First-principles data

r2SCAN run on zinc-blende InP (space group No. 216), vacancy-mediated Fe diffusion on the In sublattice, path: the lowest for long-range travel, charge -3 (remark: a rival form or path lies close; this method missed its lab check) finished: lowest eigenvalue of the saddle-point elastic dipole tensor relative to the orientation-averaged ground state (positive for lattice expansion) = -2.9 eV, ΔP_2 (ΔP_1 ≤ ΔP_2 ≤ ΔP_3), principal values of the saddle-point elastic dipole minus the orientation-averaged ground-state dipole, positive = expansive = -1.0 eV, largest principal value of the saddle-point elastic dipole tensor relative to the orientationally averaged ground-state dipole tensor (positive for lattice expansion) = 4.1 eV
HSE06 run on bixbyite Y2O3, Sn interstitial migration, path: the lowest for long-range travel, charge +4 (remark: not checked against measurements) finished: lowest eigenvalue of the saddle-point elastic dipole tensor relative to the orientation-averaged ground state (positive for lattice expansion) = -8.9 eV, ΔP_2 (ΔP_1 ≤ ΔP_2 ≤ ΔP_3), principal values of the saddle-point elastic dipole minus the orientation-averaged ground-state dipole, positive = expansive = 9.1 eV, largest principal value of the saddle-point elastic dipole tensor relative to the orientationally averaged ground-state dipole tensor (positive for lattice expansion) = 22.5 eV